First-principles data

crystal  case  theory  remark  result
β-Si3N4(0001) with 6.0 NH2 and 6.0 NH per nm²  reaction N-Hf(C5H5)(NMe2)2* + N2H4 → N-Hf(C5H5)(NMe2)(NHNH2)* + HNMe2 (co-reactant's ligand exchange; following N-H* + HfCp(NMe2)3 → N-Hf(C5H5)(NMe2)2* + HNMe2; the grafted Hf is bonded to one NH of the surface), 1.50 nm² cell  r2SCAN+rVV10  -  new Hf-N bond length in the product 2.03 Å
hydroxylated (101) surface of α-cristobalite SiO2, 4.9 OH nm⁻², all single silanols  reaction O-HfBr3* + NH3 → O-HfBr2(NH2)* + HBr (co-reactant's ligand exchange; following O-H* + HfBr4 → O-HfBr3* + HBr; the grafted Hf is bonded to one O and one OH of the surface), A = 1.63 nm² per surface cell  r2SCAN+rVV10  -  new Hf-N bond length in the product 2.06 Å; new H-O bond length in the product 0.98 Å
(111)-oriented TiN terminated by a full monolayer of NH instead of the next plane of nitrogen  reaction N-H* + Hf(NMe2)4 → N-Hf(NMe2)3* + HNMe2 (Hf(NMe2)4 = tetrakis(dimethylamido)hafnium), A = 0.93 nm² per cell  r2SCAN+rVV10  includes a surface proton's move  newly formed Hf-N bond length in the product 2.37 Å
AlN(0001) with every outermost Al atom capped, 75% by NH2 and 25% by NH3  reaction N-H* + Hf(MeCp)2Me2 → N-Hf(MeCp)2Me* + CH4 (with that N pulled off the surface in the product's settled form, so that the unit has no bond to the surface; Hf(MeCp)2Me2 = dimethylbis(methylcyclopentadienyl)hafnium), A = 1.00 nm² per cell  r2SCAN+rVV10  a product has no bond to the surface, and might desorb; the polar slab has an unscreened field  newly formed Hf-N bond length in the product 2.37 Å
amorphous HfO2 film surface with an areal OH density of 6.7/nm²  reaction OH* + aniline → NHPh* + H2O, A = 1.19 nm² per cell  r2SCAN+rVV10  one patch of a glass that a learned potential made  newly formed Hf-N bond length in the product 2.12 Å
amorphous Si2N2O functionalized with NH2 at 1.7/nm², OH at 3.4/nm² and NH at 3.4/nm²  reaction N-H* + Hf(NEtMe)4 → N-Hf(NEtMe)3* + HNEtMe (Hf(NEtMe)4 = tetrakis(ethylmethylamido)hafnium), A = 1.18 nm² per cell  r2SCAN+rVV10  its edge-sharing tetrahedra may be unusually reactive; one patch of a glass that a learned potential made; the slab has a lower form  newly formed Hf-N bond length in the product 2.23 Å